harmonic transition-state theory on r2SCAN+rVV10//rev-vdW-DF2 run on Cu(111) surface reaction iPr-MeAMD(ad) + N2H4(ad) → H(iPr-MeAMD)(ad) + NH2NH(ad), HiPr-amd: N,N'-diisopropylacetamidine, iPr-amd: N,N'-diisopropylacetamidinate (remark: the same calculation in rev-vdW-DF2 missed its lab check on barriers) finished: log10 of the forward rate constant in s⁻¹ at 200 °C, per site at unit coverages = 6.5, log10 of the forward rate constant in s⁻¹ at 300 °C, per site at unit coverages = 7.3, log10 of the forward rate constant in s⁻¹ at 400 °C, per site at unit coverages = 7.9, log10 of the reverse rate coefficient in s⁻¹ per surface site at 300 °C, for unit coverages of the reacting species = 7.1
harmonic transition-state theory on RPBE//rev-vdW-DF2 run on the reaction CH3CHCH2* → CH3CHCH* + H* on Si-terminated Mo3Si(110) finished: log10 of the forward rate constant in s⁻¹ at 200 °C = 6.1, log10 of the forward rate constant in s⁻¹ at 300 °C = 7.3, log10 of the forward rate constant in s⁻¹ at 400 °C = 8.1, log10 of the reverse rate coefficient in s⁻¹ per surface site at 300 °C, for unit coverages of the reacting species = 8.1, log10 of the reaction probability per gas-surface collision at 300 °C = -11.4
harmonic transition-state theory on rev-vdW-DF2 run on SiCl2SiCl3* dissociation to SiCl3* + SiCl2* on CoSi2(111)-Si (remark: this method missed its lab check on barriers) finished: log10 of the forward rate constant in s⁻¹ at 200 °C = 7.0, log10 of the forward rate constant in s⁻¹ at 300 °C = 7.9, log10 of the forward rate constant in s⁻¹ at 400 °C = 8.6, log10 of the reverse rate coefficient in s⁻¹ per surface site at 300 °C, for unit coverages of the reacting species = 1.5
harmonic transition-state theory on optB88-vdW//rev-vdW-DF2 run on surface step MoOF4* + B* → MoOF3* + BF* on an Mo(110) slab carrying 23.2 preadsorbed B atoms per nm², slab area 1.12 × 10⁻¹⁴ cm² per cell (remark: the same calculation in rev-vdW-DF2 missed its lab check on clean surfaces' barriers; the barrier may be too high, as the path starts above the reactants' lowest state; the barrier may be too low, as DFT didn't follow the whole path; DFT didn't follow the whole path; may be too fast, as any rise to the separated fragments isn't counted) finished: log10 of the forward rate constant in s⁻¹ at 200 °C, per site at unit coverages = 5.6, log10 of the forward rate constant in s⁻¹ at 300 °C, per site at unit coverages = 6.9, log10 of the forward rate constant in s⁻¹ at 400 °C, per site at unit coverages = 7.7
harmonic transition-state theory on optB88-vdW//rev-vdW-DF2 run on the reaction Ir(CH2CHCH2)(CO)* → Ir(CH2CHCH2)* + CO* on Ir(111) (remark: the same calculation in rev-vdW-DF2 missed its lab check on barriers) finished: log10 of the forward rate constant in s⁻¹ at 200 °C = 10.7, log10 of the forward rate constant in s⁻¹ at 300 °C = 11.1, log10 of the forward rate constant in s⁻¹ at 400 °C = 11.3, log10 of the reverse rate coefficient in s⁻¹ per surface site at 300 °C, for unit coverages of the reacting species = 8.9
harmonic transition-state theory on RPBE//rev-vdW-DF2 run on Al(CH3)2ClI(a) → Al(CH3)ClI(a) + CH3(a), Al3Sc(111), Al/Sc termination (remark: a lower path, on which other bonds change too, may exist; the saddle is mainly another motion than the bond's breaking) finished: log10 of the forward rate constant in s⁻¹ at 200 °C = -1.0, log10 of the forward rate constant in s⁻¹ at 300 °C = 1.2, log10 of the forward rate constant in s⁻¹ at 400 °C = 2.7, log10 of the reverse rate coefficient in s⁻¹ per surface site at 300 °C, for unit coverages of the reacting species = 0.4
harmonic transition-state theory on optB88-vdW//rev-vdW-DF2 run on reaction WH2(cyclo[CCHCHCHCH])(Cp)* → WH2(Cp)* + cyclo[CCHCHCHCH]* on W(110) (remark: the same calculation in rev-vdW-DF2 missed its lab check on barriers) finished: log10 of the forward rate constant in s⁻¹ at 200 °C = 1.9, log10 of the forward rate constant in s⁻¹ at 300 °C = 4.0, log10 of the forward rate constant in s⁻¹ at 400 °C = 5.4, log10 of the reverse rate coefficient in s⁻¹ per surface site at 300 °C, for unit coverages of the reacting species = 5.6
harmonic transition-state theory on rev-vdW-DF2 run on SiHCl2* -> SiCl2* + H* on RhSi(011) with the MnP structure, Si-terminated, in the b < a < c setting (remark: this method missed its lab check on barriers) finished: log10 of the forward rate constant in s⁻¹ at 200 °C = 10.1, log10 of the forward rate constant in s⁻¹ at 300 °C = 10.7, log10 of the forward rate constant in s⁻¹ at 400 °C = 11.1, log10 of the reverse rate coefficient in s⁻¹ per surface site at 300 °C, for unit coverages of the reacting species = 9.2
harmonic transition-state theory on RPBE//rev-vdW-DF2 run on the reaction Rh(EtCp)(chd)* → Rh(chd)* + (EtCp)* on Rh(111), chd: 1,3-cyclohexadiene (remark: the path may rise further; only an estimate, as no saddle converged; the reactant is unbound in this method, so this means little) finished: log10 of the forward rate constant in s⁻¹ at 200 °C = 6.2, log10 of the forward rate constant in s⁻¹ at 300 °C = 7.3, log10 of the forward rate constant in s⁻¹ at 400 °C = 8.1
harmonic transition-state theory on rev-vdW-DF2 run on surface reaction SiCl_ads → Cl_ads + Si_ads on the Si termination of PtSi(011) (unit cell with b < a < c) (remark: this method missed its lab check on barriers) finished: log10 of the forward rate constant in s⁻¹ at 200 °C = 8.9, log10 of the forward rate constant in s⁻¹ at 300 °C = 9.5, log10 of the forward rate constant in s⁻¹ at 400 °C = 10.0, log10 of the reverse rate coefficient in s⁻¹ per surface site at 300 °C, for unit coverages of the reacting species = 7.1
harmonic transition-state theory on rev-vdW-DF2 run on the reaction Ni(dmap)2* → Ni(dmap)* + dmap* on Al/Ni-terminated NiAl(110), dmap: 1-dimethylamino-2-propoxide (remark: this method missed its lab check on barriers; the barrier may be far too high, as the path may not begin at the reactant's lowest pose; DFT didn't follow the whole path) finished: log10 of the forward rate constant in s⁻¹ at 200 °C = 4.5, log10 of the forward rate constant in s⁻¹ at 300 °C = 5.8, log10 of the forward rate constant in s⁻¹ at 400 °C = 6.8, log10 of the reverse rate coefficient in s⁻¹ per surface site at 300 °C, for unit coverages of the reacting species = -6.3, log10 of the reaction probability per gas-surface collision at 300 °C = 0.0
harmonic transition-state theory on optB88-vdW//rev-vdW-DF2 run on the reaction Al(N(CH3)2)I* → AlI* + N(CH3)2* on Al-terminated Al3Ta(110) (remark: the same calculation in rev-vdW-DF2 missed its lab check on barriers) finished: log10 of the forward rate constant in s⁻¹ at 200 °C = 1.5, log10 of the forward rate constant in s⁻¹ at 300 °C = 3.5, log10 of the forward rate constant in s⁻¹ at 400 °C = 5.0
harmonic transition-state theory on RPBE//rev-vdW-DF2 run on the reaction CH2N* → CH2* + N* on Si-terminated IrSi(011) (axes b < a < c) finished: log10 of the forward rate constant in s⁻¹ at 200 °C = -11.2, log10 of the forward rate constant in s⁻¹ at 300 °C = -7.2, log10 of the forward rate constant in s⁻¹ at 400 °C = -4.4, log10 of the reverse rate coefficient in s⁻¹ per surface site at 300 °C, for unit coverages of the reacting species = 3.7
harmonic transition-state theory on rev-vdW-DF2 run on SiCl3F* → SiCl3* + F* on Ru/Si-terminated RuSi(110) with the CsCl structure (remark: this method missed its lab check on barriers; the path may rise further; only an estimate, as no saddle converged) finished: log10 of the forward rate constant in s⁻¹ at 200 °C = 5.1, log10 of the forward rate constant in s⁻¹ at 300 °C = 6.4, log10 of the forward rate constant in s⁻¹ at 400 °C = 7.3, log10 of the reverse rate coefficient in s⁻¹ per surface site at 300 °C, for unit coverages of the reacting species = 0.9, log10 of the reaction probability per gas-surface collision at 300 °C = -6.6
harmonic transition-state theory on optB88-vdW//rev-vdW-DF2 run on CNH* → NH* + C* on the Ni-terminated δ-Ni2Si(100) surface (b < a < c) (remark: the same calculation in rev-vdW-DF2 missed its lab check on barriers) finished: log10 of the forward rate constant in s⁻¹ at 200 °C = -7.0, log10 of the forward rate constant in s⁻¹ at 300 °C = -3.5, log10 of the forward rate constant in s⁻¹ at 400 °C = -1.1, log10 of the reverse rate coefficient in s⁻¹ per surface site at 300 °C, for unit coverages of the reacting species = 4.3
harmonic transition-state theory on r2SCAN+rVV10//rev-vdW-DF2 run on H loss from SiH2N(C(CH3)(NCH3))(CH3)* to give SiHN(C(CH3)(NCH3))(CH3)* + H* on the Ni/Si-terminated (111) facet of NiSi (remark: the same calculation in rev-vdW-DF2 missed its lab check on barriers; the barrier may be too low, as DFT didn't follow the whole path) finished: log10 of the forward rate constant in s⁻¹ at 200 °C = 6.7, log10 of the forward rate constant in s⁻¹ at 300 °C = 8.1, log10 of the forward rate constant in s⁻¹ at 400 °C = 9.0